DFT results

According to DFT-r2SCAN, TbNi2B2 (space group C2/c) has a colour CIELAB (L*) of 76, a colour CIELAB (a*) of -3, a colour CIELAB (b*) of 6 and a colour CIELAB (C*) of 6. According to r²SCAN+rVV10, ordered Rb$_{0.5}$Na$_{0.5}$TlCl$_{2}$ (space group No. 10) has a mean Bader charge (Rb) of 0.84 e, a mean Bader charge (Na) of 0.90 e, a mean Bader charge (Tl) of 0.72 e and a mean Bader charge (Cl) of -0.80 e. At the DFT-r2SCAN level, intermetallic Rh$_{2}$VGa (space group No. 123) shows a bulk modulus of 220 GPa. At the DFT-r2SCAN level, V$_{12}$AuSi$_{3}$ (vanadium gold silicide) (space group No. 47) shows a shear modulus of 87.0 GPa, a Young's modulus of 225 GPa, a Poisson ratio of 0.29, a density of 7.01 g/cm³, a hydrostatic bulk modulus of 178 GPa and a universal anisotropy index of 0.04. At the r²SCAN+rVV10 level, C$_{8}$H$_{16}$N$_{2}$O$_{8}$S$_{2}$ (space group No. 14) shows a calculated least direct gap of 2.78 eV. According to DFT-r2SCAN, intermetallic SrSc$_{4}$Pd$_{5}$ (space group No. 123) has a shear modulus of 36.6 GPa, a Young's modulus of 97.5 GPa, a Poisson ratio of 0.33, a density of 6.91 g/cm³, a hydrostatic bulk modulus of 96.1 GPa and a universal anisotropy index of 0.18. According to DFT-r2SCAN, GaTi$_{4}$Se$_{8}$ (gallium titanium selenide) (space group No. 216) has a states at the Fermi level per eV per atom of its element (Ga 4s) of 0.019, a states at the Fermi level per eV per atom of its element (Ga 4p) of 0.021, a states at the Fermi level per eV per atom of its element (Ti 3d) of 0.56 and a states at the Fermi level per eV per atom of its element (Se 4p) of 0.035. According to r²SCAN+U, Ba$_{3}$Fe$_{2}$ScO$_{9}$ (barium iron scandium oxide) (space group No. 164) has a magnetic moment of 0.47 μB per atom. According to r²SCAN shifted to the HSE06 gap, AgP<sub>4</sub>N<sub>7</sub> (space group No. 31) has a refractive index at 589 nm (along a) of 2.09, a refractive index at 589 nm (along b) of 2.05 and a refractive index at 589 nm (along c) of 2.05. According to DFT-r2SCAN, intermetallic Hf$_{2}$Fe (space group No. 227) has a states at the Fermi level per eV per atom of its element (Hf 5d) of 0.52 and a states at the Fermi level per eV per atom of its element (Fe 3d) of 0.52. According to DFT-r2SCAN, intermetallic Cr$_{4}$Rh$_{7}$Pt (space group No. 2) has a formation energy of -0.12 eV per atom. According to r²SCAN+rVV10, AgSbSe$_{2}$ (space group No. 15) has an electron density of states mass of 0.69 m_e, an effective density of conduction states at 300 K of 1.4e+19 per cm³, a distance to the next conduction band of 0.33 eV, a hole mass of 0.33 m_e, a hole density of states mass of 1.1 m_e and an effective density of valence states at 300 K of 2.9e+19 per cm³. According to r²SCAN+rVV10, C$_{8}$H$_{9}$ClN$_{4}$O (space group No. 2) has an electrons per atom (filled shells, C 2p) of 2.5, a band centre from the valence band top (filled shells, C 2p) of -5.13 eV, an electrons per atom (filled shells, H 1s) of 0.6, a band centre from the valence band top (filled shells, H 1s) of -6.93 eV, an electrons per atom (filled shells, O 2p) of 4.2 and a band centre from the valence band top (filled shells, O 2p) of -6.00 eV. At the DFT-HSE06 level, BaSr$_{2}$F$_{6}$ (barium strontium fluoride) (space group No. 139) shows a calculated band gap of 8.66 eV. According to DFT-r2SCAN, double perovskite EuO$_{6}$RuSr$_{2}$ has a shear modulus of 59.9 GPa, a Young's modulus of 157 GPa, a Poisson ratio of 0.31, a density of 6.22 g/cm³, a hydrostatic bulk modulus of 141 GPa and a universal anisotropy index of 0.29. At the DFT-r2SCAN level, orcelite (As$_{2}$Ni$_{5}$) shows a calculated band gap of 0.00 eV. At the DFT-r2SCAN level, Ca$_{2}$Pd$_{3}$AgSb$_{4}$ (calcium palladium silver antimonide) (space group No. 115) shows a colour CIELAB (L*) of 65, a colour CIELAB (a*) of 22, a colour CIELAB (b*) of -2 and a colour CIELAB (C*) of 22. According to DFT-r2SCAN, BaMg8Ag4 (space group I4/mmm) has an interband ε2 (3 eV) of 6.7 and an interband ε2 (5 eV) of 2.6. At the DFT-r2SCAN level, Sc$_{2}$Pt$_{2}$Si (scandium platinum silicide) (space group No. 15) shows a wavelength (dip in reflectance) of 400 nm and a reflectance (dip in reflectance) of 40 %. According to DFT-r2SCAN, B2 PbS has a reflectance (450 nm) of 50 %, a reflectance (550 nm) of 43 %, a reflectance (633 nm) of 41 % and a reflectance (650 nm) of 40 %. According to r²SCAN+rVV10, C$_{10}$H$_{20}$MgO$_{12}$ (space group No. 2) has a distance to the next valence band of 1.39 eV. At the DFT-HSE06 level, AgPd$_{2}$Se$_{3}$ (silver palladium selenide) (space group No. 164) shows a calculated band gap of 0.18 eV. According to DFT-r2SCAN, Hf$_{6}$CuSb$_{2}$ (hafnium copper antimonide) (space group No. 189) has an interband ε2 (3 eV) of 13 and an interband ε2 (5 eV) of 11. At the DFT-HSE06 level, InGa$_{2}$I$_{3}$ (indium gallium iodide) (space group No. 139) shows a calculated least direct gap of 1.43 eV, a calculated band gap with spin-orbit coupling of 1.39 eV and a calculated least direct gap with spin-orbit coupling of 1.39 eV.